Computed values

When the reaction chd* → cyclo[CH2CHCHCHCHCH]* + H* on Ru(0001) precovered with 11.8 H per nm² (1.02 nm² cell, chd: 1,3-cyclohexadiene) is calculated with harmonic transition-state theory on rev-vdW-DF2 (remark: this method missed its lab check on clean surfaces' barriers; any barrier to entering the layer is left out; may be too fast, as any rise to the separated fragments isn't counted), the log10 γ (reaction probability per gas-phase collision with the surface, no blocking by the layer, 300 °C) is 0.0.